Calculated properties

compound & case & functional & remark & result \\
\hline
aqueous conversion of [Ce(HO2)3(H2O)3] (roughly tricapped trigonal prismatic, doublet, ligand bound by 3 O and 3 OH, protonated at coordinated O ×3) to [Ce(HO2)3(H2O)2] (dodecahedral, doublet, ligand bound by 3 O and 3 OH, protonated at coordinated O ×3) & balanced by liquid water; ligand, in any protonation state: peroxide & PBE0-D3(BJ)/SMD//B3LYP-D4 with no outer waters & not checked against measurements & Gibbs energy change under standard-state conditions at 25 °C -7.2 kJ mol⁻¹ \\
aqueous reaction SiF3-NHSiH3 + H3PO4 + H3O⁺ (Si–N cleavage, silicon nitride cluster model) & associative reaction path, 1 M etchant as a preformed complex, 3 added explicit waters & LC-ωPBE-D3(BJ)/SMD//B3LYP-D4 & this method missed its lab check & ΔG‡ of TS4 measured from the separated reactants at 25 °C (Si–N scission and H transfer) 13.4 kJ mol⁻¹; ΔGPC relative to isolated reactants (T = 25 °C) -46.1 kJ mol⁻¹ \\